Calculated properties

formula  space group  system  theory  remark  result  experiment
orthorhombic molybdenum trioxide  Pna2₁  oxygen-site chlorine (ClO), on the 4a site, fractional coordinates 0.2, 0.29, 0.46  DFT-HSE06  further charges may be stable  (+1/0) defect level above the top of the valence band 2.57 eV; (+1/0) defect level below the bottom of the conduction band 0.51 eV  -
cubic Zn₃Sb₄O₆F₆(100) slab  I-43m  a half-occupied layer of O₂F₂ termination above 2 Sb, from the bulk band edges  DFT-HSE06  -  IP 8.0 eV  -
monoclinic Bi₂Ge₂O₇(110) slab  C2/m  O termination above O and Bi, from the bulk band edges  DFT-r2SCAN  -  IP 6.4 eV  -
half-Heusler HfRhSb(111) slab  -  Sb termination above Rh, from the bulk band edges  DFT-HSE06  -  CBM depth below vacuum 3.4 eV  -
hexagonal Y₈CoIn₃(10-11) slab  P6₃mc  Co termination above YIn  DFT-r2SCAN  -  workfunction 3.5 eV  -
orthorhombic yttrium scandate  Pnma  scandium interstitial (Scᵢ)  DFT-HSE06  -  (+3/+2) defect level above the top of the valence band 4.35 eV; (+3/+2) defect level below the bottom of the conduction band 1.98 eV; (+2/+1) defect level above the top of the valence band 4.85 eV; (+2/+1) defect level below the bottom of the conduction band 1.48 eV; (+1/0) defect level above the top of the valence band 5.34 eV; (+1/0) defect level below the bottom of the conduction band 0.99 eV  -
tetragonal hafnium silicate  I4₁/amd  complex formed by an oxygen vacancy and a hydrogen interstitial defect (V(O)–Hᵢ)  DFT-HSE06  -  pairing energy (p-type limit, E_F = E_v, positive = bound) -0.15 eV; pairing energy (neutral pair from neutral constituents, positive = bound) 2.20 eV  -
tetragonal strontium hafnate(001) slab  -  HfO₂ termination above SrO, from the bulk band edges  DFT-r2SCAN  -  CBM depth below vacuum 1.0 eV  -
CuAu-type copper indium sulfide(112) slab  -  S termination above CuIn, from the bulk band edges  DFT-HSE06  -  IP 5.8 eV  CuInS2 (I-42d): ionisation energy 5.05 eV
hexagonal Zr₂N₂Se  P6₃/mmc  selenium-site fluorine (FSe), in the growth regime where the defect forms most readily  r²SCAN with HSE06 band edges  -  energy of formation for net charge +1 with the electron chemical potential at the VBM -0.33 eV; energy of formation for net charge 0 with the electron chemical potential at the VBM 0.81 eV  -
trigonal SrIr₂O₆(2-1-14) slab  P-31m  SrO (out of SrIr₂O₂) termination above 2 O, Ir₂O (out of SrIr₂O₂) and 2 O  DFT-r2SCAN  -  shift of the outer Sr atoms toward the vacuum, relative to the slab midplane -0.56 angstrom; shift of the outer O atoms toward the vacuum, relative to the slab midplane -0.18 angstrom  -
A-type lanthanum oxide  -  oxygen-site nitrogen (NO)  DFT-HSE06  the host may rearrange around N_O(+2)  net spin magnetic moment m_s at defect charge +2 1 Bohr magnetons  -
GaAlTe3  Cc  Te on Ga's site, in the growth that favours it most  r²SCAN+rVV10 with HSE06 band edges  -  ΔH_f (E_F = E_VBM + E_g/2) 1.27 eV  -
KBiSe2  R-3m  (10-11) surface, ending in half a plane of Bi over Se  r²SCAN+rVV10  -  calculated E_g,surf 1.47 eV  -
SrCu2Sn2  C2/m  (100) surface, ending in Sn over Cu  DFT-r2SCAN  -  workfunction 4.4 eV  -
rhombohedral Tl₃SbS₃  R3m  hydrogen interstitial defect (Hᵢ), in the growth regime where the defect forms most readily  r²SCAN+rVV10 with HSE06 band edges  -  energy of formation for net charge +1 with the electron chemical potential at the VBM 0.18 eV; energy of formation for net charge -1 with the electron chemical potential at the VBM 2.90 eV  -